Within HSEsol, Ca2HfSb4Ta (P2/m, monoclinic) is found to have a θ_D from elastic constants of 253.2 K.
AlTi2Zn (I4/mmm, tetragonal) was studied in HSE06, where its θ_D from elastic constants equals 419.5 K.
Within rVV10, NaBO2 (C2/c) is found to have a θ_D from elastic constants of 491.5 K.
Within LC-ωPBE, KLaO6Si2 (Fm-3m, cubic) is found to have a θ_D from elastic constants of 838.1 K.